Calculated properties

individual Pt adatom at the Cu(111) B-step with triangular microfacets by transition-state theory on RPBE with r²SCAN+rVV10's prefactor (remark: the same calculation in r2SCAN+rVV10 missed its lab check on barriers; the adatom is metastable, as it's lower once it enters or rearranges the surface; the prefactor is assumed, and may be tenfold off; only a scale, as the barrier is under 3 kT) -> exchange rate per path for step descent at 25 °C 3.8e+11 s⁻¹, exchange rate per path for step descent at 100 °C 4.8e+11 s⁻¹, exchange rate per path for step descent at 250 °C 6.3e+11 s⁻¹, exchange rate per path for step descent at 400 °C 7.4e+11 s⁻¹
a single Ir adatom at an A step (with a square microfacet), with Ni in every second site of its edge, of Ir(111) by transition-state theory on RPBE with PBEsol's prefactor (remark: the same calculation in r2SCAN+rVV10 missed its lab check on barriers; the adatom is metastable, as it's lower once it enters or rearranges the surface; the added element's arrangement is assumed; the prefactor is assumed, and may be tenfold off) -> exchange rate per path for step descent at 25 °C 2.9e+08 s⁻¹, exchange rate per path for step descent at 100 °C 1.9e+09 s⁻¹, exchange rate per path for step descent at 250 °C 1.6e+10 s⁻¹, exchange rate per path for step descent at 400 °C 5.1e+10 s⁻¹
W/Mo(110), single adatom at a close-packed step by transition-state theory on RPBE with r²SCAN+rVV10's prefactor (remark: the same calculation in r2SCAN+rVV10 missed its lab check on barriers; the prefactor is assumed, and may be tenfold off) -> exchange rate per path for step descent at 25 °C 9.3 s⁻¹, exchange rate per path for step descent at 100 °C 1700 s⁻¹, exchange rate per path for step descent at 250 °C 610000 s⁻¹, exchange rate per path for step descent at 400 °C 1.6e+07 s⁻¹
single Rh adatom at an Ta-substituted B-type step of Rh(111), with every second edge atom replaced by Ta by transition-state theory on RPBE with PBEsol's prefactor (remark: the same calculation in r2SCAN+rVV10 missed its lab check on barriers; the added element's arrangement is assumed; the prefactor is assumed, and may be tenfold off) -> exchange rate per path for step descent at 25 °C 1.1e+07 s⁻¹, exchange rate per path for step descent at 100 °C 1.3e+08 s⁻¹, exchange rate per path for step descent at 250 °C 2.1e+09 s⁻¹, exchange rate per path for step descent at 400 °C 1e+10 s⁻¹
single Al adatom at an In-substituted B-type step of Al(111), with every second edge atom replaced by In by transition-state theory on RPBE with r²SCAN+rVV10's prefactor (remark: the same calculation in r2SCAN+rVV10 missed its lab check on barriers; the adatom is metastable, as it's lower once it enters or rearranges the surface; the added element's arrangement is assumed; the prefactor is assumed, and may be tenfold off) -> exchange rate per path for step descent at 25 °C 3.6e+10 s⁻¹, exchange rate per path for step descent at 100 °C 8.5e+10 s⁻¹
individual Cu adatom at the Ru(0001) B-step with triangular microfacets by transition-state theory on r²SCAN+rVV10 with PBEsol's prefactor (remark: this method missed its lab check on barriers; the program warned about an electronic state; the slab's magnetism may be an artefact; the prefactor is assumed, and may be tenfold off) -> exchange rate per path for step descent at 25 °C 6.3e-06 s⁻¹, exchange rate per path for step descent at 100 °C 0.021 s⁻¹, exchange rate per path for step descent at 250 °C 220 s⁻¹, exchange rate per path for step descent at 400 °C 36000 s⁻¹